DFT results

## Ca2ZnMoN4 [Pmn21]
DFT-r2SCAN results
refractive indices for light polarised (along a): 2.485
refractive indices for light polarised (along b): 2.250
refractive indices for light polarised (along c): 2.371

## ordered Sr$_{0.5}$Ca$_{0.5}$F$_2$ [I4$_1$/amd], T/K = 600
DFT-r2SCAN results
frequency below which heat is carried in 100 nm grains (50%): 81 cm-1
frequency below which heat is carried in 100 nm grains (90%): 245 cm-1

## Mn2HfWO8 [Cmmm]
r²SCAN+U results
rms displacement along one axis at 0 K (Mn): 0.038 Å
rms displacement along one axis at 0 K (Hf): 0.031 Å
rms displacement along one axis at 0 K (W): 0.027 Å
rms displacement along one axis at 0 K (O): 0.054 Å

## CaB$_2$S$_3$O$_{13}$ [P2$_1$/m], free carriers (electrons)
HSE06 + spin-orbit coupling results
Seebeck coefficient at 900 K (doping 1e+18 per cm³): -576 μV/K
Seebeck coefficient at 900 K (doping 1e+19 per cm³): -378 μV/K
Seebeck coefficient at 900 K (doping 1e+20 per cm³): -190 μV/K
Seebeck coefficient at 900 K (doping 1e+21 per cm³): -43 μV/K

## GeSbS [Pnna], T/K = 600
r²SCAN+rVV10 results
median speed (heat carriers along the best direction): 1.6 km/s
median lifetime (heat carriers along the best direction): 17 ps

## ordered GaSb$_{0.25}$As$_{0.75}$ [P-43m], valence-band holes
HSE06 + spin-orbit coupling results
highest power factor over relaxation time (300 K): 5.3 ×10¹⁰ W/(m K² s)
highest power factor over relaxation time (600 K): 20 ×10¹⁰ W/(m K² s)
highest power factor over relaxation time (900 K): 43 ×10¹⁰ W/(m K² s)

## HgAl$_2$Te$_4$ [I-4]
r²SCAN+rVV10 and r²SCAN results
remark: signs depend on the cell's orientation
piezoelectric stress coefficient (e14): 0.20 C/m²
piezoelectric stress coefficient (e15): -0.05 C/m²
piezoelectric stress coefficient (e31): -0.01 C/m²
piezoelectric stress coefficient (e36): 0.14 C/m²

## Sr$_4$Zr$_4$O$_{11}$ [Pm]
DFT-r2SCAN results
rms displacement at 298 K (O, a): 0.090 Å
rms displacement at 298 K (O, b): 0.103 Å
rms displacement at 298 K (O, c): 0.095 Å

## YSc$_3$(BO$_3$)$_4$ [P-1], T/K = 600
DFT-r2SCAN results
lattice thermal conductivity within one 100 nm grain (a): 3.7 W/(m K)
lattice thermal conductivity within one 100 nm grain (b): 3.2 W/(m K)
lattice thermal conductivity within one 100 nm grain (c): 3.3 W/(m K)

## Ca$_2$SiO$_4$ [P2$_1$/c], T/K = 600
DFT-r2SCAN results
lattice thermal conductivity (a): 2.5 W/(m K)
lattice thermal conductivity (b): 2.1 W/(m K)
lattice thermal conductivity (c): 2.4 W/(m K)

## Y$_2$Ni$_3$PdGe$_4$ [P-4m2]
DFT-r2SCAN results
plasma energy: 4.8 eV
root mean square Fermi speed: 0.52 ×10⁶ m/s
states of both spins at Fermi level: 0.53 per eV per atom
electron phonon coupling lambda: 0.44
transport electron phonon coupling: 0.47
phonon energy below which half of the transport coupling lies: 15 meV

## MgGeP2 [P-4m2], electrons
r²SCAN + spin-orbit coupling results
remark: The undoped crystal's own electrons and holes change the coefficient by 10 μV/K or more up to 10¹⁸ per cm³ at 600 K and up to 10¹⁹ at 900 K, and the second set's often at heavier doping and lower temperature too. Those values hang on the gap, and on giving electrons and holes the same relaxation time. r2SCAN usually makes a gap too narrow. HSE06 gives these bands a gap of 1.01 eV
highest power factor over relaxation time (300 K): 6.5 ×10¹⁰ W/(m K² s)
highest power factor over relaxation time (600 K): 29 ×10¹⁰ W/(m K² s)
highest power factor over relaxation time (900 K): 64 ×10¹⁰ W/(m K² s)

## CrW$_3$S$_8$ [P-6m2]
r²SCAN+rVV10 results
volume: 17.9 Å³ per atom

## ZrTa(PO4)3 [R3c]
DFT-r2SCAN results
remark: signs depend on the cell's orientation
electrons' part of the Pockels coefficient (r33): 0.49 pm/V
electrons' part of the Pockels coefficient (r22): -0.23 pm/V
electrons' part of the Pockels coefficient (r13): -0.11 pm/V
electrons' part of the Pockels coefficient (r51): -0.11 pm/V

## ordered Rb$_{0.5}$Li$_{0.5}$Cl [Cmcm]
r²SCAN+rVV10 results
energy above hull: 0.0 meV/atom
cohesive energy: 3.48 eV/atom
density: 2.60 g/cm³

## La$_2$ReO$_5$ [I4/m], free carriers (electrons)
r²SCAN + spin-orbit coupling results
remark: The undoped crystal's own electrons and holes change the coefficient by 10 μV/K or more up to 10¹⁹ per cm³ at 900 K, and the second set's often at heavier doping and lower temperature too. Those values, of which some even have their sign reversed, hang on the gap, and on giving electrons and holes the same relaxation time. r2SCAN usually makes a gap too narrow. HSE06 gives these bands a gap of 1.98 eV
Seebeck coefficient at 900 K (doping 1e+18 per cm³): 41 μV/K
Seebeck coefficient at 900 K (doping 1e+19 per cm³): -536 μV/K
Seebeck coefficient at 900 K (doping 1e+20 per cm³): -392 μV/K
Seebeck coefficient at 900 K (doping 1e+21 per cm³): -193 μV/K

## Na$_2$CeS$_3$ [C2/m]
DFT-r2SCAN results
rms displacement along one axis at 298 K (Na): 0.143 Å
rms displacement along one axis at 298 K (Ce): 0.091 Å
rms displacement along one axis at 298 K (S): 0.106 Å

## B33 HfPt
DFT-r2SCAN results
resistivity at 300 K: 19.0 μΩ cm

## Ba2Ag2SbP [P-6m2], holes
r²SCAN + spin-orbit coupling results
remark: The undoped crystal's own electrons and holes change the coefficient by 10 μV/K or more up to 10¹⁸ per cm³ at 300 K, up to 10¹⁹ at 600 K and up to 10²⁰ at 900 K, and the second set's often at heavier doping and lower temperature too. Those values hang on the gap, and on giving electrons and holes the same relaxation time. r2SCAN usually makes a gap too narrow. HSE06 gives these bands a gap of 0.38 eV
highest power factor over relaxation time (with a coefficient of at least 100 microvolt per K, 300 K): 2.1 ×10¹⁰ W/(m K² s)
highest power factor over relaxation time (with a coefficient of at least 100 microvolt per K, 600 K): 10 ×10¹⁰ W/(m K² s)
highest power factor over relaxation time (with a coefficient of at least 100 microvolt per K, 900 K): 20 ×10¹⁰ W/(m K² s)

## CrMoSe2S2 [P-6m2], at 300 K
r²SCAN+rVV10 results
median speed (heat carriers along the worst direction): 1.4 km/s
median lifetime (heat carriers along the worst direction): 79 ps

## Sr5Zn3 [P4/mmm]
DFT-r2SCAN results
plasma energy: 3.8 eV
root mean square Fermi speed: 0.52 ×10⁶ m/s
states of both spins at Fermi level: 0.71 per eV per atom
electron phonon coupling lambda: 0.29
transport electron phonon coupling: 0.34
phonon energy below which half of the transport coupling lies: 9.5 meV

## SiAsS$_3$ [C2/m], free carriers (electrons)
HSE06 + spin-orbit coupling results
Seebeck coefficient at 900 K (doping 1e+18 per cm³): -734 μV/K
Seebeck coefficient at 900 K (doping 1e+19 per cm³): -536 μV/K
Seebeck coefficient at 900 K (doping 1e+20 per cm³): -341 μV/K
Seebeck coefficient at 900 K (doping 1e+21 per cm³): -169 μV/K

## Ho2Cu(SO4)2(TeO3)2 [P-1]
DFT-r2SCAN results
isochoric specific heat at 298 K: 0.395 J/(g K)

## Ba3CrN3 [P63/m], electrons
HSE06 + spin-orbit coupling results
Seebeck coefficient at 600 K (doping 1e+18 per cm³): -16 μV/K
Seebeck coefficient at 600 K (doping 1e+19 per cm³): -16 μV/K
Seebeck coefficient at 600 K (doping 1e+20 per cm³): -17 μV/K
Seebeck coefficient at 600 K (doping 1e+21 per cm³): 3 μV/K